{"compound": "Mo(C6H6)2 on clean Cu(111)", "system": "undissociated, 1.14 molecules/nm²", "method": "r²SCAN+rVV10", "shortest nonbonded distance from C of the adsorbed species to Cu of the substrate surface [Å]": 2.89}
{"compound": "the sublimation 1/2 Mo2(O2CCF3)4(s) → MoC4F6O4(g)", "system": "molecular crystal, space group P-1, 1 formula unit per primitive cell", "method": "PBE0-D4//rev-vdW-DF2", "remark": "the same calculation in rev-vdW-DF2 missed its lab check on differences between like compounds", "energy of sublimation in the static-lattice approximation [kJ mol⁻¹]": 305.5, "ΔH_sub(298 K) [kJ mol⁻¹]": 297.6}
{"compound": "Si0.5Ge0.5(100), with OH on each dimer's Si and H on its Ge, on alternate sides of the row, after replacing 2.4 OH per nm² by F", "system": "reaction OH(surface) + HF(g) → F(surface) + H2O(g), 1.23 nm² cell", "method": "r²SCAN+rVV10", "remark": "this method missed its lab check on metals; one random arrangement of the alloy", "average ΔE of reaction over the coverage range from zero to the present coverage [eV]": -0.41, "average ΔE of reaction over the coverage range from 1.6 per nm² to the present coverage [eV]": -0.40}
{"compound": "a Si dangling bond (backed by three N) near the interface of Si3N4 on the polar faces of Al0.25Ga0.75N", "system": "1.0 Å into the amorphous Si3N4 from interface 2, the N face, (000-1), of Al0.25Ga0.75N against Si3N4, total charge 0, reaction: Si• + H2 → Si-H + H", "method": "r²SCAN+rVV10", "remark": "one path at one site in one model; the products have a lower arrangement; not checked against measurements", "back-reaction barrier, Eb,rev [eV]": 0.14, "EFS − EIS [eV]": 0.43}
{"compound": "wurtzite AlN with In on 16.7% of the cation sites", "system": "(0001) film at -3% biaxial strain, one quasi-random Al40In8N48 cell", "method": "LDA", "remark": "not checked against measurements", "longitudinal bulk acoustic wave velocity along the c axis, open circuit [km s⁻¹]": 10.04}
{"compound": "clean Si(001)-2×1", "system": "band of the antisymmetric stretch of H bonded to two Si (one mode per cell) at the reacting site after the step Si2H6(g) → Si2H5* + H* (at the two atoms of one dimer (bare Si and bare Si)), 2.4 nm² cell", "method": "rev-vdW-DF2", "remark": "not checked against measurements; the product may have lower forms", "out-of-plane IR intensity per cell [km/mol]": 84}
{"compound": "dissociative electron capture by gaseous BaCl2 to give BaCl⁻ and atomic chlorine", "method": "CCSD(T)//ωB97X-D3(BJ)", "remark": "not checked against measurements", "0 K thermochemical limit for the reaction [eV]": 3.86}
{"compound": "amorphous InZnO_x (In/Zn = 1/1)", "system": "O atom (bonded to 4 In; 2.48 Å from the defect) at an O vacancy holding two H (charge +2; as one H on metal and a hydroxyl; the missing O was bonded to 4 In; nearest metals In at 1.9 Å, In at 2.2 Å, In at 2.3 Å, In at 2.3 Å and Zn at 3.5 Å)", "method": "HSE06 on r²SCAN geometries", "remark": "such values missed their lab check; a learned potential made the glass", "C_Q(¹⁷O) [MHz]": -1.95}
{"compound": "p(2×2)-O/Ir(111) (0.25 ML, fcc hollow)", "system": "O atom (in OH; bonded to H, and to 2 Ir of the surface; donating an H bond to O) of reacted H2O2 (split into 2 × OH (on Ir)), θ = 0.98 nm⁻²", "method": "PBEsol ΔSCF on r²SCAN+rVV10 geometries", "remark": "other products may be lower", "binding energy of the O 1s photoemission line (zero at the Fermi level, calibrated using one measured line) [eV]": 530.36}
{"compound": "amorphous In-Ga-Zn oxide (In:Ga:Zn = 3:1:2)", "system": "O atom (bonded to 1 In and 2 Zn at 1.90 to 1.99 Å), defect-free, quenched sample 7", "method": "r²SCAN", "remark": "such values missed their lab check; a learned potential made the glass", "C_Q(¹⁷O) [MHz]": 3.71, "quadrupolar asymmetry parameter ηQ": 0.64}
{"compound": "O3≡Ge• dangling bond near the GeO2/Ge(001) interface", "system": "3.7 Å into the amorphous GeO2 from interface 2, total charge 0, reaction: Ge-H + H′2 → Ge-H′ + HH′", "method": "HSE06", "remark": "one path at one site in one model; not checked against measurements", "Ea,fwd [eV]": 3.26}
{"compound": "the gas-phase dissociative electron attachment e⁻ + i-Si4H10 → Si(SiH3)3 + H⁻", "method": "B2GP-PLYP-D3(BJ)//ωB97X-D3(BJ)", "remark": "not checked against measurements", "0 K thermochemical limit for the reaction [eV]": 2.97}
{"compound": "amorphous indium gallium zinc oxide with an atomic ratio of In:Ga:Zn = 5:1:3", "system": "In atom (neighbours O at 2.13, 2.18, 2.19, 2.20 and 2.60 Å; nearest metal Zn at 3.06 Å; 2.04 Å from the defect) with the most spin in its sphere at an O vacancy holding one H (charge 0; as H on metal; the missing O was bonded to 2 In, 1 Ga and 1 Zn; nearest metals In at 2.0 Å, In at 2.0 Å, In at 2.6 Å, In at 3.3 Å and Ga at 3.5 Å)", "method": "LAK on r²SCAN geometries", "remark": "a learned potential made the glass; the structure isn't a minimum in HSE06; it may ionize in a larger cell; this form is never the stable one in HSE06", "s-channel spin population in the atom's projector augmented-wave sphere [electrons]": 0.098, "on-site p spin magnetisation within the PAW radius [electrons]": 0.050, "d component of the site-projected spin magnetisation (PAW sphere) [electrons]": 0.005}
{"compound": "O vacancy near the interface of m-HfO2(001) on a-SiO2", "system": "3.4 Å into the monoclinic HfO2 from interface 1, at a site bonded to 3 Hf, Fermi level at the VBM of monoclinic HfO2, against O2 molecules", "method": "HISS", "remark": "one site in one model; a nearby site is lower; a lower state of another sort isn't counted; not checked against measurements", "E_f (q = +1) [eV]": 2.14}
{"compound": "subsurface interstitial B under the stepped Mo(321) surface", "system": "1.8 B atoms/nm², most stable site 2.15 to 4.3 Å deep", "method": "rev-vdW-DF2", "B z-coordinate relative to the top atoms of the clean slab (positive towards vacuum) [Å]": -5.18, "shortest B–Mo distance [Å]": 1.99, "QTAIM charge of B [e]": -0.90}
{"compound": "gas-phase dissociative electron attachment e⁻ + Nb(NtBu)(NEt2) → Nb(NEt2)⁻ + NtBu", "method": "PBE0-D3(BJ)//ωB97X-D3(BJ)", "remark": "not checked against measurements; a ground state's spin is unsure", "0 K thermochemical limit for the reaction [eV]": 4.56}
{"compound": "NH3(ads) → NH2(ads) + H(ads) on Rh(111) at a Cl precoverage of 7.0 nm⁻²", "system": "slab cell with a surface area of 1.01 nm²", "method": "RPBE//rev-vdW-DF2", "remark": "not checked against measurements", "surface reaction energy ΔE, each adsorbate in its own cell [eV]": 1.16}
{"compound": "amorphous Ga2O3", "system": "O atom (neighbours Ga at 1.86 Å (which has 5 O), Ga at 1.86 Å (5 O), Ga at 1.90 Å (5 O); H at 2.23 Å; 2.23 Å from the defect) at interstitial H (charge 0; as unbonded H; nearest metals Ga at 2.4 Å, Ga at 2.7 Å, Ga at 2.8 Å, Ga at 2.9 Å and Ga at 3.0 Å)", "method": "HSE06 on r²SCAN geometries", "remark": "a learned potential made the glass; this form is never the stable one in HSE06", "Fermi contact coupling A_iso of ¹⁷O [MHz]": -42.9, "¹⁷O hyperfine principal value (smallest in magnitude) [MHz]": -32.9, "oxygen-17 principal hyperfine parameter A of intermediate magnitude [MHz]": -33.1, "principal value of A(¹⁷O) with the largest magnitude [MHz]": -62.6}
{"compound": "the reaction Mo(PF3)6(g) + Si2H6(g) → MoSi2(s) + 6 PF3(g) + 3 H2(g)", "method": "rev-vdW-DF2", "remark": "this method missed its lab check, putting depositions too far uphill", "E_elec(products) − E_elec(reactants) [eV]": 1.13, "ΔG_rxn (200 °C, each gas at 1 bar) [eV]": -4.21, "ΔG_rxn (300 °C, each gas at 1 bar) [eV]": -5.21, "ΔG_rxn (400 °C, each gas at 1 bar) [eV]": -6.20}
{"compound": "bare NiSi(010), in the setting Pnma, whose b is the shortest axis", "system": "Cl atom (bonded to Si of the surface) of reacted WOCl4 (split into Cl3OW (on Ni and Si) and Cl (on Si)), coverage 0.89 per nm²", "method": "r²SCAN on r²SCAN+rVV10 geometries", "remark": "the thin slab distorts; the surface is metastable, as it has a lower form; other products may be lower", "Bader atomic charge q(Cl) in the electronic ground state [e]": -0.74, "net Bader charge of the core-ionized chlorine atom, core-hole charge included [e]": -0.07, "adsorbate Bader electron gain in the core-hole state (overstates charge transfer)": 0.48}
{"compound": "(201) surface of antipolar orthorhombic (Pbca) ZrO2", "system": "long axis a, bare, lowest termination found", "method": "r²SCAN+rVV10", "remark": "not checked against measurements", "surface energy [J/m²]": 1.76}
{"compound": "H3PO4-mediated Si–O bond hydrolysis in Si(OSiH3)(OH)2–OSiH3 (SiO2 cluster model) in water", "system": "associative attack at 1 molar etchant, with 3 more water molecules included explicitly", "method": "ωB97M-V/C-PCM//B3LYP-D4", "remark": "this method missed its lab check", "ΔG of the reactant complex vs. separated reactants (25 °C) [kJ mol⁻¹]": 26.0, "Gibbs energy of activation for TS1 measured from the separated reactants (Si-O formation and H transfer, 25 °C) [kJ mol⁻¹]": 73.9, "free energy of intermediate 1 (adduct) at 25 °C with respect to the separated reactants [kJ mol⁻¹]": 58.3, "G(INT2, adduct) − G(separated reactants) at 25 °C [kJ mol⁻¹]": 88.5, "G(product complex) − G(separated reactants) at 25 °C [kJ mol⁻¹]": 33.9}
{"compound": "gaseous TiF(OH)3", "system": "name: fluorotrihydroxotitanium", "method": "binary-encounter-Bethe (BEB) theory on Hartree-Fock orbitals with an ωB97M-V threshold", "remark": "not checked against measurements; Hartree-Fock's electronic state may differ from DFT's", "maximum total ionisation cross section by electron impact [Å²]": 8.91, "peak position of the electron-impact ionization cross section [eV]": 104}
{"compound": "gas-phase dissociative ionization e⁻ + OsMe3 → OsMe2⁺ + CH3 + 2 e⁻", "method": "ωB97M-V//ωB97X-D3(BJ)", "remark": "not checked against measurements", "0 K thermochemical limit for the reaction [eV]": 10.09}